Simulation summary

HSE06 run on La2Y2Pt2O [I4/mmm, #139] (remark: doubtful: it includes the strain energy of another functional's geometry) finished: formation energy = -1.68 eV per atom
MACE-MPA-0+D3(BJ) (machine-learned potential) run on ordered ScHf0.5Zr0.5NO2 [C2, #5] finished: formation energy = -2.87 eV per atom
PBEsol run on Ba2SrLaO4 [C2/m, #12] finished: formation energy = -2.76 eV per atom
LDA run on ZrNbW2N4 [Pmm2] (remark: doubtful: it includes the strain energy of another functional's geometry) finished: formation energy = -1.18 eV per atom